DFT results

1. clean Ru(0001), surface Ru atom (bonded to 9 Ru, and to C and Ru of the adsorbate; 0.1 Å above the adsorbate-free surface's top heavy atom; one of 2 alike) beside intact adsorbed RuCp2, coverage 0.99 per nm²: r2SCAN+rVV10 (remark: partly dissociated, with a bond stretched by over 18%; at best metastable, as a reacted form is lower) minimum bond distance r_min(Ru–Ru) 2.63 Å, largest bond length d(Ru–Ru) 2.77 Å, bond length between surface Ru and adsorbate C 2.14 Å, length of the Ru–Ru bond to the adsorbate 2.71 Å